Calculated properties

Q: What does PBEsol on rescaled r2SCAN geometries give for a freestanding 0.73-nm-thick (111)-oriented thin film of molybdenum (Mo) (Im$\bar{3}$m, #229) (8 atomic layers, with 5.8 F atoms/nm² adsorbed in an ordered layer on the top face, 300 K, current along [1-21]) (remark: not checked against measurements)?
A: The ballistic conductance per width is 5.78 G₀/nm, the ballistic conductance per cross-sectional area is 0.620 ×10¹⁵ S/m², the ratio to the bulk's ballistic conductance per area is 0.485, the ratio to the bulk's conductivity (at the same constant relaxation time) is 0.150 and the ratio to the clean film's ballistic conductance (along the same crystal direction) is 0.811.

Q: What does PBEsol on rescaled r2SCAN geometries give for a freestanding 0.63-nm-thick (110)-oriented thin film of ruthenium aluminide (RuAl) (Pm$\bar{3}$m, #221) (3 atomic layers, with 7.9 H atoms/nm² adsorbed in an ordered layer on the top face, 300 K, current along [1-10]) (remark: not checked against measurements; functionals differ widely on its moments)?
A: The ballistic conductance per width is 6.12 G₀/nm, the ballistic conductance per cross-sectional area is 0.751 ×10¹⁵ S/m², the ratio to the bulk's ballistic conductance per area is 0.548, the ratio to the bulk's conductivity (at the same constant relaxation time) is 0.419 and the ratio to the clean film's ballistic conductance (along the same crystal direction) is 0.824.

Task: estimate the PBEsol on rescaled r2SCAN geometries result for a freestanding 4.05-nm-thick (110)-oriented thin film of copper (Cu) (Fm$\bar{3}$m, #225) (32 atomic layers, 300 K, current along [001]) (remark: not checked against measurements).
Answer: ballistic conductance per width 50.5 G₀/nm, ballistic conductance per cross-sectional area 0.970 ×10¹⁵ S/m², ratio to the bulk's ballistic conductance per area 0.868 and ratio to the bulk's conductivity (at the same constant relaxation time) 0.797

Task: estimate the RPBE on rescaled PBEsol geometries result for a freestanding 1.8-nm-thick (110)-oriented thin film of cobalt aluminide (CoAl) (Pm$\bar{3}$m, #221) (9 atomic layers, 300 K, current along [001]) (remark: not checked against measurements).
Answer: ballistic conductance per width 12.5 G₀/nm, ballistic conductance per cross-sectional area 0.532 ×10¹⁵ S/m², ratio to the bulk's ballistic conductance per area 1.14 and ratio to the bulk's conductivity (at the same constant relaxation time) 0.859

Q: What does RPBE on rescaled r2SCAN geometries give for a freestanding 0.61-nm-thick (110)-oriented thin film of nickel monoaluminide (NiAl) (Pm$\bar{3}$m, #221) (3 atomic layers, 300 K, current along [001]) (remark: not checked against measurements)?
A: The ballistic conductance per width (Fermi level shifted by -0.2 eV) is 7.80 G₀/nm, the ballistic conductance per width (Fermi level shifted by -0.1 eV) is 8.10 G₀/nm, the ballistic conductance per width (Fermi level shifted by +0.1 eV) is 9.70 G₀/nm and the ballistic conductance per width (Fermi level shifted by +0.2 eV) is 8.96 G₀/nm.

Q: What does r²SCAN give for a freestanding 1.82-nm-thick (100)-oriented thin film of tantalum (Ta) (Im$\bar{3}$m, #229) (11 atomic layers, 300 K, current along [011]) (remark: not checked against measurements)?
A: The ballistic conductance per width is 27.1 G₀/nm, the ballistic conductance per cross-sectional area is 1.15 ×10¹⁵ S/m², the ratio to the bulk's ballistic conductance per area is 0.678 and the ratio to the bulk's conductivity (at the same constant relaxation time) is 0.568.

Q: What does r²SCAN give for a free-standing 0.72 nm thick (110) film of Al3Sc (Pm-3m) (5 atomic layers, both faces Al-terminated, with 4.2 O atoms/nm² adsorbed in an ordered layer on the top face, 300 K, current along [1-10]) (remark: not checked against measurements)?
A: The ballistic conductance per width is 2.60 G₀/nm, the ballistic conductance per cross-sectional area is 0.278 ×10¹⁵ S/m², the ratio to the bulk's ballistic conductance per area is 0.487, the ratio to the bulk's conductivity (at the same constant relaxation time) is 0.220 and the ratio to the clean film's ballistic conductance (along the same crystal direction) is 0.427.

Q: What does PBEsol + non-self-consistent spin-orbit coupling on rescaled r2SCAN geometries give for a freestanding 1.16-nm-thick (100)-oriented thin film of iridium (Ir) (Fm$\bar{3}$m, #225) (6 atomic layers, 300 K, current along [011]) (remark: not checked against measurements)?
A: The ballistic conductance per width (Fermi level shifted by -0.2 eV) is 22.5 G₀/nm, the ballistic conductance per width (Fermi level shifted by -0.1 eV) is 21.8 G₀/nm, the ballistic conductance per width (Fermi level shifted by +0.1 eV) is 21.8 G₀/nm and the ballistic conductance per width (Fermi level shifted by +0.2 eV) is 21.6 G₀/nm.